Q: What does r2SCAN on HSE06 geometries give for the complex formed by a substitutional As impurity at the N site and a substitutional Ca impurity at the Ga site in α-gallium mononitride (charge +2, spin 1/2, about C1 symmetry, nucleus: Ga with 3 N at 1.91 to 1.93 Å and 1 As at 2.36 Å, 2.36 Å from the atom with the most spin) (remark: the isotropic part lacks core polarization; in a test radical the isotropic part was over 25% off the all-electron value)?
A: The isotropic ⁶⁹Ga hyperfine coupling a is -14.0 MHz and the axial ⁶⁹Ga hyperfine coupling b (A∥ = a + 2b) is 11.2 MHz.